Calculated properties

At the level of a mean-field microkinetic model on r²SCAN+rVV10//rev-vdW-DF2 (worse than guessing on published processes), thermal ALD of Mo5Si3 on Si-terminated Mo5Si3(110) using MoF6 and then SiH3CH3 (doses: 10 Pa for 2 s then 100 Pa for 10 s, with 5 s purges) (remark: this model missed its lab check; saturation is unsure, as dense layers rebuild the surface; no growth of Mo5Si3, with solid C favoured; that may be false, as this functional puts deposition too far uphill; not yet steady) shows a net Mo GPC at 300 °C of 0.00 atoms/nm² and a net Si GPC at 300 °C of 0.00 atoms/nm².

At the level of a mean-field microkinetic model on optB88-vdW//rev-vdW-DF2 (worse than guessing on published processes), thermal atomic layer deposition of MoSi2 on the Si-terminated (10-11) surface of hexagonal MoSi2 using sequential MoCl5, SiCl4 and H2 pulses (doses: 10 Pa for 2 s then 100 Pa for 10 s then 100 Pa for 10 s, with 5 s purges) (remark: this model missed its lab check; some by-products' volatility is assumed; saturation is unsure, as dense layers rebuild the surface; no growth of MoSi2, with solid MoCl2 favoured; that may be false, as this functional puts deposition too far uphill) shows a net Mo GPC at 100 °C of 0.00 atoms/nm², a net Si GPC at 100 °C of 0.00 atoms/nm², a net Mo GPC at 200 °C of 0.00 atoms/nm² and a net Si GPC at 200 °C of 0.00 atoms/nm².

At the level of a mean-field microkinetic model on r²SCAN+rVV10//rev-vdW-DF2 (worse than guessing on published processes), thermal ALD Mo2N from MoCl5 + N2H4 (in that order) on Mo/N-terminated β-Mo2N(001) (doses: 10 Pa for 2 s then 100 Pa for 10 s, with 5 s purges) (remark: this model missed its lab check; the model lacks some of a nitride's states, so a lack of growth may be false; saturation is unsure, as dense layers rebuild the surface; no growth of Mo2N, with solid MoCl3 favoured; that may be false, as this functional puts deposition too far uphill) shows a net Mo GPC at 100 °C of 0.00 atoms/nm², a net N GPC at 100 °C of 0.00 atoms/nm², a net Mo GPC at 200 °C of 0.00 atoms/nm² and a net N GPC at 200 °C of 0.00 atoms/nm².

According to a mean-field microkinetic model on optB88-vdW//rev-vdW-DF2 (worse than guessing on published processes), thermal ALD of molybdenum on Mo(111) with Mo(CO)6 as the precursor, followed by O2 and then H2 (doses: 10 Pa for 2 s then 100 Pa for 10 s then 100 Pa for 10 s, with 5 s purges) (remark: this model missed its lab check; the model has no sink for the precursor's carbon, so any that stays limits growth; saturation is unsure, as dense layers rebuild the surface; self-limited growth, with solid MoO2 favoured) has a net Mo GPC at 100 °C of 3.1 atoms/nm².